DFT results

According to PBEsol, In substituting for Fe (next to 4 Fe and 4 Ge) in Fe3Ge (Fm-3m) (4.17% In) has a density of states within about 0.4 eV of the Fermi energy of 0.849 states/eV per atom, a spin polarization P close to the Fermi level of -10.80 % and a maximum atom-resolved spin moment of 2.558 μ_B. According to r2SCAN+rVV10, Ru substituting for Fe in SrFe2In3 (Cmcm) (1 in 8) (remark: not the ground state) has a density of states within about 0.4 eV of the Fermi energy of 0.534 states/eV per atom, a spin polarization P close to the Fermi level of -27.18 %, a total spin moment ms of the cell of 18.51 μ_B and a maximum atom-resolved spin moment of 2.881 μ_B. According to GFN1-xTB (tight binding), Se substituting for S (site 1 of 8) in TaW2MoS8 (Cm) (1 in 32) has a density of states within about 0.4 eV of the Fermi energy of 0.362 states/eV per atom. According to HSE06, the V_{Mg}[0] defect (6-fold site) in tetragonal Mg2Pd (I4_1/amd) (48-atom cell) has a density of states within about 0.4 eV of the Fermi energy of 0.333 states/eV per atom. At the HSE06 level, the Ge_{B} defect in rhombohedral SrInB2O6 (R-3) (1 in 8) shows a density of states within about 0.4 eV of the Fermi energy of 0.308 states/eV per atom. According to SOGGA11, tetragonal La2PdNi3Ga4 (P-4m2) has a density of states within about 0.4 eV of the Fermi energy of 0.777 states/eV per atom. According to rev-vdW-DF2, Mg substituting for In (site 3 of 5) in In5Ga2As2Sb5 (Cm) (1 in 15) has a density of states within about 0.4 eV of the Fermi energy of 0.137 states/eV per atom. At the HSE06 level, monoclinic NbCo2Te3 (P2_1/m) shows a density of states within about 0.4 eV of the Fermi energy of 0.171 states/eV per atom, a spin polarization P close to the Fermi level of -13.63 % and a maximum atom-resolved spin moment of 1.944 μ_B.